First-principles data

We ran r²SCAN+rVV10 on a surface O atom (bonded to H and 2 Al, and to Al of the adsorbate; donating 2 H bonds to O; level with the adsorbate-free surface's top heavy atom; one of 3 alike) beside intact adsorbed AlI3 on (0001)-oriented α-Al₂O₃ with its surface hydroxylated to 15.3 bridging OH per nm² (adsorption density 0.73 nm⁻²) and found that its O–H bond length is 0.98 Å, its smallest bond length d(O–Al) is 1.90 Å, its maximum O–Al bond length is 2.03 Å, its substrate–adsorbate bond distance d(O–Al) is 1.97 Å and its H-to-acceptor separation in the shortest hydrogen bond donated to oxygen is 2.08 Å. When the reaction O-H* + BCl3 → O-BCl2* + HCl (first ligand exchange) on monoclinic HfO₂(1̄11) hydroxylated to 2.3 terminal OH/nm² and 2.3 bridging OH/nm² (lateral cell size 1.31 nm²) is calculated with r²SCAN+rVV10 (remark: this method missed its lab check on barriers; a higher saddle may lie on the way; the saddle may be that of another motion), the TS energy relative to isolated reactants is -1.53 eV and the reverse barrier, transition-state energy minus that of an intermediate is 0.39 eV. We ran rev-vdW-DF2//r²SCAN+rVV10 on the reaction H2 → H* + H* (dissociative adsorption) on clean Au(111) (lateral cell area of 1.16 nm²) (remark: r2SCAN+rVV10 missed its lab check on barriers) and found that its ΔE‡ (from the adsorbed state) is 0.95 eV, its E_TS relative to separated reactants is 0.91 eV, its reverse reaction barrier is 0.57 eV and its energetic span δE, max(E_j − E_i) with state j after state i is 0.95 eV. When perovskite BaZrO₃ with 1 Ba replaced by Mg in a supercell of 8 formula units (stress-free, space group Amm2, pseudocubic axes a ≤ b ≤ c) is calculated with LDA (remark: not checked against measurements; includes local shifts around the defects), the average Zr polar off-centering along a is 0.000 Å, the average polar displacement of Zr along b is 0.062 Å and the mean polar off-centring of zirconium along the c axis is 0.062 Å. When the Al-vacancy pair (Al(Mg)–Vac(Mg)) in rock salt MgO (charge +1, spin 1, about C2v symmetry, nucleus: O with 5 Mg at 2.02 to 2.06 Å, 3.05 Å from the atom with the most spin, mean of 2 alike) is calculated with r²SCAN on HSE06 geometries, the ¹⁷O quadrupolar coupling constant C_Q is -0.66 MHz and the spin-up minus spin-down electron count in the atom's Voronoi cell is 0.099 electrons. We ran HSE06 on F on O's site in amorphous Ga-Zn oxide (Ga:Zn = 1:2) (at an O site originally bonded to Ga at 1.83 Å, Ga at 1.85 Å, Zn at 1.99 Å, Fermi level at the conduction band minimum, against ½F2 and ½O2) (remark: a learned potential made the glass; not checked against measurements; one site in one model; includes a lasting rearrangement of the glass) and found that its energy of formation for charge state +1 is -0.14 eV. We ran PBEsol on HfO₂ (polar orthorhombic Pca2₁) doped with Ho on 12.5% of the cation sublattice and charge-balanced by vacancies on 3.12% of O sites (fully relaxed (zero stress), one Hf₂₈Ho₄O₆₂ SQS realization, single ferroelectric domain, Voigt axes 1 ∥ long lattice vector and 3 ∥ P counted from fluorite) (remark: not checked against measurements) and found that its 33 component of the piezoelectric strain tensor d is -1.0 pm/V, its 31 component of the piezoelectric strain tensor d is 3.1 pm/V, its 32 component of the piezoelectric strain tensor d is -3.5 pm/V, its 15 component of the piezoelectric strain tensor d is 5.6 pm/V, its 24 component of the piezoelectric strain tensor d is 9.5 pm/V and its substrate-clamped piezoelectric response d33,f along c is -1.35 pm/V. We ran DD-r²SCAN + one-dimensional multiphonon theory with HSE06 coupling on the F-O pair (Fᵢ–Oᵢ) in diamond cubic Si (N↑ − N↓ equivalent to 0 μB at q = +1 and 1 μB at q = 0) (remark: one charge is never the lowest (negative U); such values missed their lab check badly, and real capture can be far faster) and found that its direct multiphonon hole capture cross-section at 300 K, charge state 0 is 4.4e-18 cm².